Calculated properties

## CoFe (Cmmm), (010) surface, 11.9 Å film
DFT-LDA results
N(E) within ~0.2 eV of E<sub>F</sub>: 1.150 states/eV per atom
near-E<sub>F</sub> spin polarization: -56.71 %
highest spin magnetic moment among all atomic sites: 2.693 μB

## K (Im-3m, cubic)
GGA-PBEsol results
N(E) within ~0.2 eV of E<sub>F</sub>: 0.727 states/eV per atom
avg. Fermi velocity v<sub>F</sub>: 8.379 10⁵ m/s

## Al<sub>6</sub>CoIr<sub>5</sub>(010) slab (Cmmm, orthorhombic), 6.4 Å film
GGA-PBE results
N(E) within ~0.2 eV of E<sub>F</sub>: 0.517 states/eV per atom
near-E<sub>F</sub> spin polarization: -15.23 %
highest spin magnetic moment among all atomic sites: 0.824 μB

## CuCo(11-20) slab (P-6m2, hexagonal), 3.7 Å film
GGA-PBE results
N(E) within ~0.2 eV of E<sub>F</sub>: 1.071 states/eV per atom
near-E<sub>F</sub> spin polarization: -61.67 %
highest spin magnetic moment among all atomic sites: 1.912 μB

## Bi<sub>2</sub>Ca(001) slab (Cmcm, orthorhombic), 9.1 Å film
AM05 results
remark: doubtful
N(E) within ~0.2 eV of E<sub>F</sub>: 0.481 states/eV per atom

## SnGe (R-3m)
GGA-PBE results
N(E) within ~0.2 eV of E<sub>F</sub>: 0.193 states/eV per atom

## CdI2-type FeBr<sub>2</sub>, isolated sheet, 4 layers
r2SCAN+rVV10 results
N(E) within ~0.2 eV of E<sub>F</sub>: 0.838 states/eV per atom
near-E<sub>F</sub> spin polarization: -100 %
highest spin magnetic moment among all atomic sites: 3.579 μB

## Ca6AuMg (C2/m), (100) surface, 11.8 Å film
GGA-PBEsol results
N(E) within ~0.2 eV of E<sub>F</sub>: 0.890 states/eV per atom

## SnTaSe<sub>4</sub> (P2/m, monoclinic), isolated sheet, 2 layers
DFT-LDA results
N(E) within ~0.2 eV of E<sub>F</sub>: 0.407 states/eV per atom

## AlNb<sub>2</sub>C MAX phase(11-20) slab (P6<sub>3</sub>/mmc, hexagonal), 6.2 Å film
GGA-PBEsol results
N(E) within ~0.2 eV of E<sub>F</sub>: 0.695 states/eV per atom

## MoSn<sub>2</sub>Ti<sub>2</sub>Se<sub>10</sub> (C2, monoclinic), isolated sheet, 2 layers
rev-vdW-DF2 results
remark: doubtful: the cells may differ in a second way, such as a distortion that only some of them made, so their differences needn't come from the stated change
N(E) within ~0.2 eV of E<sub>F</sub>: 0.315 states/eV per atom

## VZrSi<sub>2</sub> (Pmn2<sub>1</sub>, orthorhombic)
WC results
N(E) within ~0.2 eV of E<sub>F</sub>: 0.653 states/eV per atom

## TiSeTe (P3m1, trigonal), isolated sheet, 5 layers
PBE+D3(BJ) results
N(E) within ~0.2 eV of E<sub>F</sub>: 0.422 states/eV per atom

## Sn<sub>2</sub>Mn (I4/mcm, tetragonal)
GGA-PBE results
N(E) within ~0.2 eV of E<sub>F</sub>: 0.493 states/eV per atom
near-E<sub>F</sub> spin polarization: -27.08 %
highest spin magnetic moment among all atomic sites: 2.619 μB
measured: ordered moment = 2.36 μB (CuAl2 (C16) type, for Mn, 77 K, neutron diffraction)

## Pd<sub>2</sub>SrGe<sub>2</sub>(100) slab (I4/mmm, tetragonal), 8.7 Å film
r²SCAN results
N(E) within ~0.2 eV of E<sub>F</sub>: 0.541 states/eV per atom

## NiSi (Pmmn), (110) surface, 8.8 Å film
GGA-PBEsol results
N(E) within ~0.2 eV of E<sub>F</sub>: 0.252 states/eV per atom